First-principles data

Task: estimate the DD-r²SCAN result for a Mg-for-In substitution adjacent to a vacant In site in cubic indium sesquioxide (in its lowest form at each charge) (remark: not checked against measurements).
Answer: Ω_rel at q = 0 0.3 Å³

Q: What does DFT (r2SCAN) give for migration of the Br interstitial in Ni2Al3 (space group P-3m1) (at rest Br takes a site of Ni and pushes that atom out, at the highest saddle for diffusion in three dimensions, Br next to 5 Ni and 4 Al, host Al/Ni displaced off the lattice sites) (remark: rough, from a coarse k-mesh)?
A: The defect relaxation volume is 19.6 Å³.

Task: estimate the DFT (r2SCAN) result for a Sr-for-Zr substitution adjacent to a vacant O site in monoclinic zirconium oxide (space group P21/c) (in its lowest form at each charge) (remark: not checked against measurements).
Answer: relaxation volume in charge state -2 with the Fermi level at the valence band maximum 10.0 Å³, relaxation volume at charge -2, Fermi level at the bottom of the conduction band 9.8 Å³, linear strain dependence of the formation energy under in-plane biaxial tension on (001), defect charge -2, Fermi level pinned at the valence band edge -243 meV/% and dE_f/dε (uniaxial stress ∥ [100], tensile ε > 0, q = -2, EF = E_VBM) -103 meV/%

Q: What does DD-r²SCAN give for a Si-for-Ga substitution adjacent to a vacant Ga site in wurtzite gallium mononitride (in its lowest form at each charge) (remark: not checked against measurements)?
A: The relaxation volume in charge state -2 with the Fermi level at the valence band maximum is -2.2 Å³, the relaxation volume at charge -2, Fermi level at the bottom of the conduction band is -14.3 Å³, the linear strain dependence of the formation energy under in-plane biaxial tension on (001), defect charge -2, Fermi level pinned at the valence band edge is 62 meV/%, the strain derivative of the defect formation energy for uniaxial stress along [100] (tensile strain positive), charge state -2, EF at the VBM, minimum over defect orientations is -4 meV/% and the formation energy change per unit tensile strain under [100] uniaxial stress, highest value over orientations, q = -2, EF at the valence band maximum is 35 meV/%.

Task: estimate the DFT (r2SCAN) result for an Al-for-Si substitution adjacent to a F interstitial defect in quartz (silicon(IV) oxide) (space group P3221) (in its lowest form at each charge) (remark: not checked against measurements).
Answer: relaxation volume in charge state -1 with the Fermi level at the valence band maximum 34.0 Å³ and relaxation volume at charge -1, Fermi level at the bottom of the conduction band 19.1 Å³

Task: estimate the DFT (r2SCAN) result for Sc on Si's site next to interstitial C in 4H-SiC (space group P63mc) (in its lowest form at each charge) (remark: not checked against measurements).
Answer: relaxation volume in charge state +1 with the Fermi level at the valence band maximum 19.5 Å³, relaxation volume at charge +1, Fermi level at the bottom of the conduction band 19.8 Å³, linear strain dependence of the formation energy under in-plane biaxial tension on (001), defect charge +1, Fermi level pinned at the valence band edge -773 meV/%, strain derivative of the defect formation energy for uniaxial stress along [100] (tensile strain positive), charge state +1, EF at the VBM, minimum over defect orientations -347 meV/% and formation energy change per unit tensile strain under [100] uniaxial stress, highest value over orientations, q = +1, EF at the valence band maximum -233 meV/%

Task: estimate the DD-r²SCAN result for a C-for-O substitution adjacent to a Ga-for-Hf substitution in ordered Hf0.5Zr0.5O2 (space group Pc) (an ordered alloy, in its lowest form at each charge) (remark: not checked against measurements).
Answer: relaxation volume in charge state -3 with the Fermi level at the valence band maximum 10.1 Å³, relaxation volume at charge -3, Fermi level at the bottom of the conduction band 3.6 Å³, linear strain dependence of the formation energy under in-plane biaxial tension on (001), defect charge -3, Fermi level pinned at the valence band edge -139 meV/% and dE_f/dε (uniaxial stress ∥ [100], tensile ε > 0, q = -3, EF = E_VBM) 35 meV/%

Q: What does DFT (r2SCAN) give for a S-vacancy complex in diamond cubic elemental silicon (space group Fd-3m) (in its lowest form at each charge)?
A: The relaxation volume in charge state +1 with the Fermi level at the valence band maximum is -14.2 Å³, the relaxation volume at charge +1, Fermi level at the bottom of the conduction band is -17.0 Å³, the (dE_f/dε_∥)_min over orientations, (001) biaxial strain, tension positive, q = +1, EF = E_VBM is 62 meV/%, the biaxial strain coefficient of the defect formation energy ((001) plane, tensile positive), highest value over all orientations, charge state +1, Fermi energy at the valence-band edge is 202 meV/%, the strain derivative of the defect formation energy for uniaxial stress along [110] (tensile strain positive), charge state +1, EF at the VBM, minimum over defect orientations is -18 meV/% and the formation energy change per unit tensile strain under [110] uniaxial stress, highest value over orientations, q = +1, EF at the valence band maximum is 207 meV/%.